First-principles data

Q: What does RPA@r²SCAN give for Ta3CN2 in Amm2?
A: The energy of formation is -0.95 eV per atom.

Q: What does rVV10 give for calcium palladium silver phosphide (Ca2PdAgP2) in P-6m2?
A: The energy of formation is -0.86 eV per atom.